Simulation summary

Within Stillinger-Weber (force field), Zn2Cd4SeTe5 (P3m1, #156) (+3% biaxial strain in (0001), no Poisson relaxation) is found to have an energy relative to the unstrained cell of 19.63 meV/atom and a mean in-plane stress, positive in tension of 3.213 GPa.

Within HSE06, CdGa4Bi4Te (R3m) (+3% biaxial strain in the (11-20) plane, other dimensions held) is found to have an energy relative to the unstrained cell of 16.63 meV/atom and a mean in-plane stress, positive in tension of 2.573 GPa.

K2NiF4-type Sr2TiO4 (under biaxial strain of +0.5% in the (110) plane) was studied in PET-OMAD-S (machine-learned potential), where its energy relative to the unstrained cell equals 0.558 meV/atom and its mean in-plane stress, positive in tension equals 1.313 GPa.

TlAsF6 (R-3, #148) (+3% biaxial strain in (11-20), no Poisson relaxation) was studied in r2SCAN, where its energy relative to the unstrained cell equals 3.568 meV/atom and its mean in-plane stress, positive in tension equals 1.130 GPa.

B2NP (I-42d, #122) ([100] axis strained uniaxially by +2%) was studied in GFN1-xTB (tight binding), where its energy relative to the unstrained cell equals 4.302 meV/atom and its uniaxial stress, positive in tension equals 7.971 GPa.

Within PBEsol, Pd2In3 (P-3m1, #164) (uniaxially strained by +2.4% along [0001], zero transverse strain) (remark: doubtful) is found to have an energy relative to the unstrained cell of 6.019 meV/atom.

Within r2SCAN, In2Al2PAs3 (P3m1, #156) (under biaxial strain of +1.2% in the (10-10) plane) is found to have an energy relative to the unstrained cell of 3.072 meV/atom and a mean in-plane stress, positive in tension of 1.626 GPa.

Within r2SCAN, Ga4AlAs3Sb2 (R3m) (-1.2% biaxial strain in the (10-10) plane) is found to have an energy relative to the unstrained cell of 3.142 meV/atom and a mean in-plane stress, positive in tension of -1.702 GPa.

Within PET-OMAD-S (machine-learned potential), In4AlSb3P2 (Cm, #8) (+1% biaxial strain in (001), no Poisson relaxation) is found to have an energy relative to the unstrained cell of 2.002 meV/atom and a mean in-plane stress, positive in tension of 1.077 GPa.

LiCa2PSe (P4/mmm, #123) (under biaxial strain of -1.5% in the (001) plane) was studied in LAK, where its energy relative to the unstrained cell equals 5.765 meV/atom and its mean in-plane stress, positive in tension equals -2.200 GPa.

LaNiO2 (P4/mmm, #123) (under biaxial strain of -3% in the (100) plane) was studied in HSE06 (remark: doubtful), where its energy relative to the unstrained cell equals 23.83 meV/atom and its mean in-plane stress, positive in tension equals -10.26 GPa.

Tl2HgSiSe4 (I-42m, #121) (under biaxial strain of +3% in the (100) plane) was studied in PET-OMat-S (machine-learned potential), where its energy relative to the unstrained cell equals 7.609 meV/atom and its mean in-plane stress, positive in tension equals 1.355 GPa.

Na2PbSnCl6 (R3) (-1% uniaxial strain along [0001]) was studied in AM05, where its energy relative to the unstrained cell equals 0.189 meV/atom and its uniaxial stress, positive in tension equals -0.143 GPa.

Within WC, CdHfN2 (R-3m) (+0.8% biaxial strain in the (0001) plane) is found to have an energy relative to the unstrained cell of 2.161 meV/atom and a mean in-plane stress, positive in tension of 3.414 GPa.

ZnO (R3m) (+3% uniaxial strain along [0001]) was studied in r2SCAN, where its energy relative to the unstrained cell equals 5.364 meV/atom and its uniaxial stress, positive in tension equals 5.089 GPa.

Si7C (Pmm2, #25) (uniaxially strained by -2.4% along [100], zero transverse strain) was studied in GFN1-xTB (tight binding), where its energy relative to the unstrained cell equals 6.300 meV/atom and its uniaxial stress, positive in tension equals -4.380 GPa.

L12 FePt3 (Pm-3m) (-1.5% uniaxial strain along [110]) was studied in MACE-MPA-0 (machine-learned potential) (remark: not the ground state), where its energy relative to the unstrained cell equals 3.171 meV/atom and its uniaxial stress, positive in tension equals -4.688 GPa.

TaNi6Sn (P4/mmm, #123) (under biaxial strain of -1% in the (110) plane) was studied in PET-OMat-S (machine-learned potential), where its energy relative to the unstrained cell equals 2.615 meV/atom and its mean in-plane stress, positive in tension equals -3.335 GPa.

Within PBEsol, face-centered cubic Au ([001] axis strained uniaxially by +1.5%) (remark: doubtful: the k-mesh, or the interpolation on it, may be too coarse) is found to have an energy relative to the unstrained cell of -0.365 meV/atom and a uniaxial stress, positive in tension of 0.247 GPa.

Within PBEsol, Ca3SeC3 (Cmmm, #65) ([010] axis strained uniaxially by +1%) is found to have an energy relative to the unstrained cell of 0.965 meV/atom and a uniaxial stress, positive in tension of 1.567 GPa.

cubic perovskite CsHgF3 (Pm-3m, #221) (-3.6% biaxial strain in (111), no Poisson relaxation) was studied in PBEsol, where its energy relative to the unstrained cell equals 23.94 meV/atom and its mean in-plane stress, positive in tension equals -5.473 GPa.

Li2AlGaI8 (C2) (+1.5% uniaxial strain along [001]) was studied in PBEsol, where its energy relative to the unstrained cell equals 0.134 meV/atom and its uniaxial stress, positive in tension equals 0.073 GPa.

Within r2SCAN, HfCu2 (P6/mmm) (+2.25% biaxial strain in the (0001) plane) (remark: doubtful) is found to have an energy relative to the unstrained cell of 11.68 meV/atom.

Within HSE06, AlGaNP (P1, #1) (uniaxially strained by +2.25% along [100], zero transverse strain) is found to have an energy relative to the unstrained cell of 4.890 meV/atom and a uniaxial stress, positive in tension of 4.467 GPa.